{"formula": "Cd₂Mg₂SSe₅Zn₂", "sg": "C2, no. 5", "xc": "r²SCAN", "remark": "doubtful: it includes the strain energy of another functional's geometry", "E_form [eV per atom]": -1.03}
{"formula": "Ti2PdN", "sg": "R-3m", "xc": "HSE", "remark": "doubtful: it includes the strain energy of another functional's geometry", "E_form [eV per atom]": -1.26}
{"formula": "BaCoSi₂", "sg": "Pmmn, no. 59", "xc": "GGA-PBEsol", "E_form [eV per atom]": -0.58}
{"formula": "CsF₂", "sg": "I4/mmm, no. 139", "xc": "SevenNet-l3i5 (machine-learned potential)", "remark": "doubtful: it relaxed to a cell whose proportions differ from the given one's by over 8%", "E_form [eV per atom]": -1.89}
{"formula": "HfNi₂Si₂Ti", "sg": "R3m, no. 160", "xc": "GGA-PBEsol", "E_form [eV per atom]": -0.82}
{"formula": "rock-salt BaO", "sg": "Fm-3m", "xc": "SevenNet-l3i5+D3(BJ) (machine-learned potential)", "E_form [eV per atom]": -2.63, "expt.": "formation enthalpy -553.5 kJ/mol"}
{"formula": "Ti6Si3N2", "sg": "C2/m", "xc": "r²SCAN", "E_form [eV per atom]": -0.96}
{"formula": "In₅LaRh₆", "sg": "Cmmm, no. 65", "xc": "MACE-MPA-0 (machine-learned potential)", "E_form [eV per atom]": -0.49}
{"formula": "CoPt4Cu5", "sg": "P-1", "xc": "vdW-DF-C09", "remark": "doubtful: it includes the strain energy of another functional's geometry", "E_form [eV per atom]": -0.06}
{"formula": "F₆PbPd", "sg": "R-3m, no. 166", "xc": "GGA-PBEsol", "E_form [eV per atom]": -1.73}
{"formula": "Ti3Nb2W2N7", "sg": "P3m1", "xc": "GGA-PBEsol", "E_form [eV per atom]": -1.27}
{"formula": "Pb₃Se₂SnTe₂", "sg": "Cm, no. 8", "xc": "r2SCAN+rVV10+SOC", "remark": "doubtful: it includes the strain energy of another functional's geometry", "E_form [eV per atom]": -0.44}
{"formula": "Al₂AsGa₄N₂P₃", "sg": "P1, no. 1", "xc": "PET-OMat-S+D3(BJ) (machine-learned potential)", "E_form [eV per atom]": -0.39}
{"formula": "Mo₃Nb₂Se₁₀", "sg": "Cm, no. 8", "xc": "r²SCAN", "remark": "doubtful: it includes the strain energy of another functional's geometry", "E_form [eV per atom]": -0.84}
{"formula": "KLiO", "sg": "Cmce, no. 64", "xc": "PBEsol+D3(BJ)", "remark": "doubtful: it includes the strain energy of another functional's geometry", "E_form [eV per atom]": -1.54}
{"formula": "Ge3O4", "sg": "P42/mbc", "xc": "GGA-PBEsol", "E_form [eV per atom]": -1.46}
{"formula": "Co₆Fe₃GeMn₂", "sg": "Immm, no. 71", "xc": "PET-OMat-S (machine-learned potential)", "E_form [eV per atom]": -0.11}
{"formula": "TiNb", "sg": "P4/mmm", "xc": "vdW-DF-cx", "remark": "doubtful: it includes the strain energy of another functional's geometry", "E_form [eV per atom]": 0.07}
{"formula": "Al4InGaP4As2", "sg": "Cm", "xc": "DFT-LDA", "remark": "doubtful: it includes the strain energy of another functional's geometry", "E_form [eV per atom]": -0.46}
{"formula": "Ba₃HgMg₃N₃Sr₃Zn₂", "sg": "Pmmm, no. 47", "xc": "r²SCAN", "E_form [eV per atom]": -0.40}
{"formula": "PtScY", "sg": "P-62m, no. 189", "xc": "GGA-PBEsol", "E_form [eV per atom]": -0.94}
{"formula": "AlPdSr₂", "sg": "R3m, no. 160", "xc": "PET-OMat-S (machine-learned potential)", "E_form [eV per atom]": -0.49}
{"formula": "B₆NbSc₂", "sg": "P6/mmm, no. 191", "xc": "r2SCAN-L", "E_form [eV per atom]": -0.91}
{"formula": "MnTaTi₄", "sg": "C2/m, no. 12", "xc": "GGA-PBEsol", "E_form [eV per atom]": -0.09}